DFT results

At the GGA-PBEsol level, randomly distributed Ti_Al substitutional defects in nickel monoaluminide (Pm-3m) (Al-site fraction 24%, overall site fraction 11.8/100) shows a shortest distance from Ti to the nearest Ti of 2.87 Å, a shortest distance from Ti to the nearest Al of 2.83 Å, a shortest distance from Ti to the nearest Ni of 2.45 Å, a shortest distance from Al to the nearest Al of 2.82 Å, a shortest distance from Al to the nearest Ni of 2.45 Å and a shortest distance from Ni to the nearest Ni of 2.77 Å.

At the GGA-PBEsol level, randomly distributed Ti_Al substitutional defects in titanium trialuminide (I4/mmm) (D0_22, concentration 12.0/100 of all sites, i.e. 16% of the Al sublattice, initialized ferromagnetically) (remark: from only two cells; relaxed without spin) shows a shortest distance from Ti to the nearest Ti of 2.71 Å, a shortest distance from Ti to the nearest Al of 2.66 Å and a shortest distance from Al to the nearest Al of 2.67 Å.